Computed values

With vdW-DF2, we obtain for the (110) surface plane of Ta₃W₂Ru (space group P4/mmm) (9.0 Å film) a density of states within about 0.2 eV of the Fermi level of 0.827 states/eV per atom.
Calculations on the (11-20) surface plane of MgSc₂MnO₆ (space group R-3) (7.9 Å film) with PBEsol yield a magnetic moment of 0.30 μB per atom.
Calculations on the (110) surface plane of LaY₃In₂ (space group Pmc2₁) (9.3 Å film) with HSE06 (remark: doubtful: it includes the strain energy of another functional's geometry) yield a surface energy of 1.04 J/m².
With HSE06, we obtain for the point defect Y_Sr in Sr₂PtNSb (space group P4/mmm) (1 in 12) a substitution energy of -0.25 eV.
Calculations on the (110) surface plane of TaMn₂Ge (space group Fm-3m) (6.2 Å film) with r2SCAN+rVV10 yield a work function of 4.49 eV.
Calculations on the point defect Co_Fe⁰ (site 1 of 2) in FeCoNiB₃ (space group Pm) (48-atom cell, from the pure elements) with SevenNet-0 (machine-learned potential) yield a formation energy of -0.04 eV.
With r2SCAN, we obtain for the point defect Cuᵢ⁰ in Ba₂SrB₂O₆ (space group C2/m) (33-atom cell) a net spin moment of the cell of 1 μB and a largest spin moment on one atom of 0.047 μB.
With LDA, we obtain for MgRuAs (space group P-62m) (remark: doubtful: it includes the strain energy of another functional's geometry) a formation energy of -0.38 eV per atom.